DFT results

| Formula | Space group | Functional | Formation energy [eV/atom] |
|---|---|---|---|
| CaAuBi | P63/mmc | DFT (r2SCAN) | -0.72 |